Simulation summary

Q: What does rev-vdW-DF2 give for CH3CH2I(ads) → CH3CHI(ads) + H(ads) on acetylacetonate-covered Ir(111) (3.1 ligands/nm²) (1.61 nm² cell, acac: acetylacetonate) (remark: not checked against measurements; the layer rearranges into a higher form than its reference, and a lower one may exist; the layer rearranges into a lower form than its reference; the layer has a lower arrangement that the search missed; the search may have missed a lower arrangement of the layer)?
A: The reaction energy (each species adsorbed separately) is 0.72 eV.

Task: estimate the rev-vdW-DF2//r2SCAN+rVV10 result for the reaction O-VO(OiPr)2* → O-VHO(OiPr)* + Me2C=O (β-hydride elimination; following O-H* + VO(OiPr)3 → O-VO(OiPr)2* + iPrOH; the grafted V is bonded to one O of the surface) on silanol-terminated SiO2(101) in the α-cristobalite structure, αOH = 4.9 OH/nm² (single silanols only) (periodic surface cell, 1.63 nm²) (remark: not checked against measurements).
Answer: reaction energy (to the separated products) 2.44 eV, reaction energy (to the separated products, at the best site found) 2.28 eV, reaction energy (to the adsorbed products, before desorption) 1.66 eV and desorption energy of the gaseous product 0.78 eV

Task: estimate the RPBE//rev-vdW-DF2 result for adsorbed HCOOH → adsorbed COOH + adsorbed H on Ru(10-15) bearing 2.4 Me-amd ligands per nm² (1.69 nm² cell, Me-amd: N,N'-dimethylacetamidinate) (remark: not checked against measurements).
Answer: reaction energy (each species adsorbed separately) -0.69 eV

Task: estimate the rev-vdW-DF2 result for the reaction cyclo[C(CH2CH3)(SiH2)CHCHCHCH]* → cyclo[C(CH2CH3)(SiH)CHCHCHCH]* + H* on Co/Si-terminated CoSi2(110) (remark: not checked against measurements).
Answer: reaction energy (each species adsorbed separately) 0.06 eV

Q: What does optB88-vdW//rev-vdW-DF2 give for the reaction NH3* + I* → NH2* + HI* on Sc/Si-terminated ScSi(010) (axes c < a < b) (remark: not checked against measurements)?
A: The reaction energy (each species adsorbed separately) is 1.66 eV.

Q: What does RPBE//rev-vdW-DF2 give for the reaction Al(hfac)Cl* → AlCl* + hfac* on Al/Cu-terminated θ-CuAl2(101) (hfac: hexafluoroacetylacetonate) (remark: this method puts whole depositions too far uphill; the surface itself rearranges)?
A: The reaction energy (each species adsorbed separately) is 1.03 eV.

Task: estimate the rev-vdW-DF2 result for the surface dissociation step CHCOH* + * → CHCO* + H* on Al/Ru-terminated RuAl(110) (remark: not checked against measurements).
Answer: reaction energy (each species adsorbed separately) -0.39 eV

Task: estimate the r2SCAN+rVV10//rev-vdW-DF2 result for F transfer from adsorbed TiF4 to the Si/Ti-terminated C54-TiSi2(131) surface (unit cell with a < b < c) to give TiF3* and F* (remark: this method puts whole depositions too far uphill).
Answer: reaction energy (each species adsorbed separately) -0.86 eV